Computed values

Formula; Symmetry; Theory; Result
ScNi₂Au; P4/mmm; DFT (r2SCAN); "interband contribution to ε_2 at 3 eV 22; interband contribution to ε_2 at 5 eV 4.9"
Zr₂AlGe₃; Amm2; DFT (r2SCAN); "interband contribution to ε_2 at 0.5 eV 33; interband contribution to ε_2 at 0.75 eV 31; interband contribution to ε_2 at 1 eV 30; interband contribution to ε_2 at 1.25 eV 24; interband contribution to ε_2 at 1.5 eV 23; interband contribution to ε_2 at 2 eV 22"
BaRh₂Zn₂; I4/mmm; DFT (r2SCAN); "interband contribution to ε_2 at 0.5 eV 24; interband contribution to ε_2 at 0.75 eV 28; interband contribution to ε_2 at 1 eV 32; interband contribution to ε_2 at 1.25 eV 24; interband contribution to ε_2 at 1.5 eV 15; interband contribution to ε_2 at 2 eV 17"
AuSe; C2/c; DFT (r2SCAN); "interband contribution to ε_2 at 3 eV 7.2; interband contribution to ε_2 at 5 eV 11"
Ca₂Ni₃; Immm; DFT (r2SCAN); "interband contribution to ε_2 at 0.5 eV 73; interband contribution to ε_2 at 0.75 eV 35; interband contribution to ε_2 at 1 eV 21; interband contribution to ε_2 at 1.25 eV 17; interband contribution to ε_2 at 1.5 eV 18; interband contribution to ε_2 at 2 eV 16"
Hf₃CuBi; C2/m; DFT (r2SCAN); "interband contribution to ε_2 at 3 eV 14; interband contribution to ε_2 at 5 eV 11"
MgPd₆Au₂; C2/m; DFT (r2SCAN); "interband contribution to ε_2 at 3 eV 10; interband contribution to ε_2 at 5 eV 5.0"
NbVWMo; F4̄3m; DFT (r2SCAN); "interband contribution to ε_2 at 0.5 eV 74; interband contribution to ε_2 at 0.75 eV 39; interband contribution to ε_2 at 1 eV 26; interband contribution to ε_2 at 1.25 eV 28; interband contribution to ε_2 at 1.5 eV 27; interband contribution to ε_2 at 2 eV 25"
Sc₄GaCSb; Cmcm; DFT (r2SCAN); "interband contribution to ε_2 at 3 eV 14; interband contribution to ε_2 at 5 eV 8.1"
Ti6Sn5; P63/mmc; DFT (r2SCAN); "interband contribution to ε_2 at 0.5 eV 57; interband contribution to ε_2 at 0.75 eV 44; interband contribution to ε_2 at 1 eV 35; interband contribution to ε_2 at 1.25 eV 26; interband contribution to ε_2 at 1.5 eV 21; interband contribution to ε_2 at 2 eV 16"
Zr₂Au₆Zn; C2/m; DFT (r2SCAN); "interband contribution to ε_2 at 3 eV 15; interband contribution to ε_2 at 5 eV 11"
PdAg; C2/m; DFT (r2SCAN); "interband contribution to ε_2 at 3 eV 10; interband contribution to ε_2 at 5 eV 4.7"
Ca₂AuZn₄Ga₃; P4̄m2; DFT (r2SCAN); "interband contribution to ε_2 at 0.5 eV 85; interband contribution to ε_2 at 0.75 eV 39; interband contribution to ε_2 at 1 eV 29; interband contribution to ε_2 at 1.25 eV 18; interband contribution to ε_2 at 1.5 eV 14; interband contribution to ε_2 at 2 eV 15"
TaNi₁₂Ge₃; P4/mmm; DFT (r2SCAN); "interband contribution to ε_2 at 3 eV 15; interband contribution to ε_2 at 5 eV 8.9"
Ni₄GaGe₃; Cm; DFT (r2SCAN); "interband contribution to ε_2 at 0.5 eV 61; interband contribution to ε_2 at 0.75 eV 29; interband contribution to ε_2 at 1 eV 21; interband contribution to ε_2 at 1.25 eV 21; interband contribution to ε_2 at 1.5 eV 19; interband contribution to ε_2 at 2 eV 17"
La₄GePSe₂; P2/m; r²SCAN+rVV10; "interband contribution to ε_2 at 3 eV 7.4; interband contribution to ε_2 at 5 eV 7.5"